{"compound": "[Fe(C2H7NO)2(H2O)2]2+ in water", "system": "octahedral, quintet, ligand bound by 2 alcohol OH and 2 amine N, protonated at coordinated alcohol O ×2; ligand, in any protonation state: ethanolamine", "method": "ωB97M-V/SMD//B3LYP-D4 with no outer waters", "intrinsic atomic orbital charge on Fe [e]": 1.40, "mean intrinsic atomic orbital charge per ethanolamine ligand [e]": 0.21, "mean intrinsic atomic orbital charge per water ligand [e]": 0.09, "intrinsic atomic orbital charge on the most positive H [e]": 0.437, "spin population on Fe": 3.78}